We ran hybrid DFT (HSE06) on the Si dangling bond backed by N_2O, with added S, in the interface region of Si$_4$O$_5$N$_2$ on a Si(001) substrate (1.9 Å into the a-Si$_4$O$_5$N$_2$ from interface 1) (remark: one site in one model; the site was built around H, so may be tight; a lower structure may be missing; not checked against measurements) and found that its energy released on binding a free S atom, with the defect in charge state 0 both before and after is 3.40 eV, its energy released on binding a free S atom, with the defect in charge state -1 both before and after is 4.54 eV, its sulfur binding energy referenced to the free atom for a Fermi level at the silicon valence band edge (positive when bound) is 2.27 eV, its dissociation energy to release a free S atom with the Fermi level at midgap of Si (positive if bound) is 2.94 eV and its binding energy relative to an isolated S atom with the Fermi level at the Si conduction band minimum (positive = bound) is 4.06 eV.
We ran rev-vdW-DF2 on the reaction Ir(C2H4)2(acac)* → Ir(C2H4)(acac)* + C2H4* on Ir(211) precovered with 5.5 H per nm² (1.82 nm² cell, acac: acetylacetonate) (remark: DFT didn't follow the whole path) and found that its Ir-C bond length in the transition state (breaking bond) is 2.11 Å, its abs(ν$_{imag}$) at the TS, rigid slab is 227 cm^-1, its net Bader charge of the adsorbate at the transition state is 0.02 e and its zero-point energy correction to the forward activation energy is -0.05 eV.
We ran DFT (r2SCAN) on an O atom (bonded to 2 In and 2 Ga; to 2 In and 1 Ga without the defect; 3.33 Å from the defect) at interstitial H (charge -1; as H on metal; nearest metals In at 1.7 Å, Ga at 2.6 Å, In at 2.8 Å, In at 3.0 Å and In at 3.4 Å) in amorphous In-Ga oxide (In:Ga = 2:1) (remark: not checked against measurements; a learned potential made the glass; usually not the lowest form at this charge; includes a lasting rearrangement of the glass; without the cell's charged background, about 0.2 eV higher per unit of positive charge; with the core hole its sign may differ) and found that its initial-state O 1s core-level shift (CLS) from the mean O binding energy in the defect-free film is -0.07 eV and its initial-state ΔBE(O 1s) vs. the same atom without the defect is 0.21 eV.
When gaseous NiPr2 (name: diisopropylaminyl radical) is calculated with G0W0@ωB97X-D3(BJ)//ωB97X-D3(BJ) (remark: not checked against measurements), the ionisation energy of occupied level 19, counted from the highest, degenerate levels grouped is 25.1 eV, the ionisation energy of occupied level 20, counted from the highest, degenerate levels grouped is 27.5 eV and the ionisation energy of occupied level 21, counted from the highest, degenerate levels grouped is 28.2 eV.